Computed values

We ran RPBE ΔSCF on r2SCAN+rVV10 geometries on a surface Co atom (bonded to 9 Co, and to S of the adsorbate; 0.1 Å above the adsorbate-free surface's top heavy atom; one of 2 alike) beside intact adsorbed BuSH on Co(0001) (clean surface) (θ = 1.19 nm⁻²) (remark: its lab check passed, but had no case like this; its calibration, in a metal, may not carry over; at best metastable, as a reacted form is lower; about the mean of a spin-split line) and found that its Co 2p3/2 core-level binding energy (CLBE, Fermi-level reference, aligned to one measured peak) is 778.16 eV.